DFT results

compound	case	method	remark	valence band maximum below the vacuum level [eV]
Bi2SSe2	sheet	HSEsol	-	6.55
WSeTe	sheet, -0.5% uniaxial strain along a shortest lattice vector	PBEsol	-	4.85
GeSiCS	freestanding sheet	r2SCAN	doubtful	3.78
Sb$_2$Se$_2$Te	freestanding sheet, ε$_{biax}$ = -0.8% in plane	PBE+D3(BJ)	doubtful	5.31
ScSbS$_3$	freestanding sheet	PBEsol	doubtful	6.59
ordered W$_{0.5}$Mo$_{0.5}$Se$_2$	freestanding sheet, uniaxially strained by +2.25% along a shortest lattice vector	PBEsol	-	5.29
WPCl	freestanding sheet, ε$_{biax}$ = +4% in plane	rSCAN	doubtful	6.31
MoSe2	sheet	rev-vdW-DF2	-	5.44
GeBiSbTe4	sheet	PBEsol	-	5.00
diantimony tritelluride	freestanding sheet, +4% in-plane uniaxial strain perpendicular to the shortest lattice vector, other dimensions fixed	LDA	-	5.05
indium triiodide	freestanding sheet	r2SCAN	-	6.69
Zr$_3$S$_5$Te	freestanding sheet	HSEsol	doubtful: the step to a band edge, which was taken from another method's bands, may not hold here	5.52
moly disulfide	freestanding sheet, uniaxially strained by +1% along a shortest lattice vector	LDA	-	6.01
Zn$_2$In$_2$O$_5$	freestanding sheet	PBE	-	8.03
GeSb2SeTe3	sheet, +0.5% uniaxial strain along a shortest lattice vector	PBE	doubtful: the k-points may have missed a band edge, or a crossing of bands	4.95
Sn2SeTe	sheet, +3% biaxial strain in its plane	PBEsol	doubtful: the k-points may have missed a band edge, or a crossing of bands	4.42